Computed values

1. ordered GeSe0.25S0.75 (No. 2), Cr at an interstitial site, chemically ordered alloy, elemental reservoirs (Δμi = 0 for all species): r2SCAN+rVV10 with HSE06 band edges (remark: a lower state may be missing; not checked against measurements) formation energy with the Fermi level at midgap 1.08 eV, defect charge state q (EF at midgap) 1 e
2. Si2CN4 (No. 41), Zn-for-Si substitution, chemical potentials referenced to the elemental phases: r2SCAN with HSE06 band edges (remark: not checked against measurements) formation energy with the Fermi level at midgap 3.79 eV, defect charge state q (EF at midgap) -2 e
3. rhombohedral Bi2Te3, Li at an interstitial site, chemical potentials referenced to the elemental phases: HSE06 hybrid DFT (remark: a lower state may be missing; not checked against measurements) formation energy with the Fermi level at midgap -1.39 eV, defect charge state q (EF at midgap) 1 e, energy of formation for net charge +1 with the electron chemical potential at the VBM -1.82 eV
4. wurtzite CdSe, Re-for-Cd substitution, chemical potentials referenced to the elemental phases: r2SCAN+rVV10 with HSE06 band edges (remark: not checked against measurements) formation energy with the Fermi level at midgap 3.98 eV, defect charge state q (EF at midgap) 1 e
5. ferroelectric LiTaO3 (R3c), Au on Ta's site, with the pure elements as reservoirs: rev-vdW-DF2 with HSE06 band edges (remark: not checked against measurements) formation energy with the Fermi level at midgap 11.62 eV, defect charge state q (EF at midgap) 0.00 e
6. GaAlSb2 (P-4m2), interstitial Pd, an ordered alloy, with the pure elements as reservoirs: rev-vdW-DF2 with HSE06 band edges (remark: a lower state may be missing; not checked against measurements) formation energy with the Fermi level at midgap 0.40 eV, defect charge state q (EF at midgap) 0.00 e
7. Al7BN8 (Cm), interstitial K, an ordered alloy, with the pure elements as reservoirs: r2SCAN with HSE06 band edges (remark: a lower state may be missing; not checked against measurements) formation energy with the Fermi level at midgap 5.46 eV, defect charge state q (EF at midgap) 1 e
8. ordered Hf0.5Zr0.5O2 (No. 2), Li-for-Hf substitution, chemically ordered alloy, elemental reservoirs (Δμi = 0 for all species): rev-vdW-DF2 with HSE06 band edges (remark: not checked against measurements) formation energy with the Fermi level at midgap 6.77 eV, defect charge state q (EF at midgap) -3 e